Calculated properties

Pca2₁ Hf0.5Zr0.5O2 with Ba on 6.25% and W on 6.25% of the cation sites, zero stress, single Hf14Zr14Ba2W2O64 SQS cell, homogeneous polarization switching with polar and spacer layers interchanged; r²SCAN (remark: not checked against measurements); ΔE(reversed − initial), same dopant site occupancy -7.5 meV per formula unit; half of the polarisation reversal 2P_s along the c-axis 44.8 μC/cm2
pristine molybdenum (110) substrate, C atom (in C5H5; bonded to H and 2 C, and to 2 Mo of the surface; one of 4 alike) of the adsorbed product of the step CoCp2 → Co(C5H5)* + C5H5*, areal coverage of 0.89 per square nanometer; PBEsol ΔSCF on r²SCAN+rVV10 geometries (remark: not checked against measurements; the product may have lower forms); XPS chemical shift of C 1s vs. C bonded to 4 H in CH4(g) (adsorbate-free surface work function added) -1.69 eV
added carbon atom in amorphous TaC, single model, transition state limiting the easiest long-range path, neighbours C (1.46 Å), Ta (2.01 Å), Ta (2.04 Å), Ta (2.11 Å), ZPE not included; r²SCAN (remark: not checked against measurements; a cell of the glass isn't fully settled; the settled glass's own saddles weren't calculated, which makes the barrier unsure; the chain of hops may not join up in DFT; exchange with the host's own atoms wasn't searched, and may be easier; for H in metallic glasses such barriers are mostly above the measured ones; a learned potential made the glass); permeation activation energy E_perm per atom, with bulk diamond as carbon reference 2.78 eV
B on Si's site with added H near the interface of SiO2 on Si(001) (model 3), 3.5 Å into the Si from interface 1; r²SCAN (remark: one site in one model; not checked against measurements); hydrogen binding energy (positive when bound, relative to the free atom) for a charge-conserving reaction at q = -1 1.98 eV; binding energy relative to an isolated H atom with the Fermi level at the Si valence band maximum (positive = bound) 2.67 eV; binding energy referenced to a single H atom in vacuum (Fermi level midway between the Si VBM and CBM, positive for exothermic binding) 2.29 eV; binding energy referenced to a single H atom in vacuum (n-type limit with E_F at the Si CBM, positive for exothermic binding) 1.98 eV
product complex of the gas-phase protolysis MgCp2 + HI → MgCpI + CpH, S = 0; ωB97M-V//ωB97X-D3(BJ) (remark: not checked against measurements); enthalpy at 298 K with respect to the infinitely separated reactants -85.7 kJ mol⁻¹
wet-etch step in which HF in water breaks the Si–Si bond of the SiH3-SiH3 model of silicon, 6 additional explicit water molecules, 1 M etchant, associative mechanism; ωB97M-V/SMD//B3LYP-D4 (remark: this method missed its lab check); ΔE‡_elec(gas) contribution to ΔG‡ (25 °C) 75.2 kJ mol⁻¹; continuum solvation correction ΔΔG_solv to the free-energy barrier at 25 °C -20.2 kJ mol⁻¹; ΔZPVE term in ΔG‡ (25 °C) -3.5 kJ mol⁻¹; thermal enthalpy term ΔH‡_therm of the Gibbs energy of activation at 25 °C 4.5 kJ mol⁻¹; −TΔ‡S (25 °C) 38.1 kJ mol⁻¹
a-In–Ga–Zn–O with cation ratio In:Ga:Zn = 2:1:2, O atom (of those within 4 Å) whose 1s level changes most at an O vacancy (charge +2); r²SCAN with a full core hole (remark: such values missed their lab check; a learned potential made the glass; some sites include a lasting rearrangement of the glass); average O K-edge XAS onset for the 3 atoms with 2 In and 2 Zn nearest neighbors (σ_abs = 0.25 Mb, 1 eV broadening, calibrated against the measured peak of ZnO) 531.43 eV; average O K-edge XAS onset for the 3 atoms with 3 In and 1 Zn nearest neighbors (σ_abs = 0.25 Mb, 1 eV broadening, calibrated against the measured peak of ZnO) 531.72 eV; ⟨E_onset⟩ of the O K edge (mean of 4 sites coordinated to 1 In + 1 Ga + 1 Zn, σ_abs = 0.25 Mb, broadening 1 eV, aligned to exp. ZnO peak) 531.70 eV; centroid of the O K-edge X-ray absorption spectrum between 528 and 548 eV, broadened by 1 eV, aligned to the experimental peak of ZnO and averaged over 31 sites 538.44 eV; normalized first moment of the O K-edge XAS over 528–548 eV (1 eV broadening, energy axis aligned to the experimental ZnO peak, lowest of 31 sites) 538.04 eV; O K-edge absorption centroid (528–548 eV, 1 eV broadening, calibrated to the measured ZnO peak, maximum over 31 sites) 539.03 eV
fully OH-capped 4H-SiC(0001) surface, one OH per topmost Si, ordered monolayer of the aminosilane C15H33NSi (O-H* + R-SiMe2(NMe2) → O-SiMe2R* + HNMe2, R = undec-10-enyl), 2.44 molecules/nm², 1 per cell; optB88-vdW on rev-vdW-DF2 geometries (remark: not checked against measurements; on the hexagonally stacked one of this polytype's two terraces); SAM formation energy per molecule vs the unfunctionalized surface and gas-phase precursor (negative if exothermic) -1.25 eV